DFT results

bare Co(0001) vs. methylated a-SiO2 as a SiOCH model (2.8 nm⁻² Si-CH3, 1.4 nm⁻² OH), initial uptake of bis(ethylcyclopentadienyl)ruthenium after the inhibitor 3-hexyne (100 Pa; a layer with a one-molecule gap in each cell wherever it stays), precursor pressure at the surface 10 Pa
functional: transition-state theory on rev-vdW-DF2//r²SCAN+rVV10 (no better than guessing on published processes)
remark: this method missed its lab check on sticking probabilities; first steps on ideal surfaces, not a film's selectivity; one patch of a glass that a learned potential made; the slab may have a lower form; this approach missed its lab check on selectivity; uptake on Co(0001) is rough; uptake on SiOCH may be too high
log10 of the uptake rate on Co(0001) over that on SiOCH (250 °C): 10.4
log10 of the uptake rate on Co(0001) over that on SiOCH (350 °C): 8.0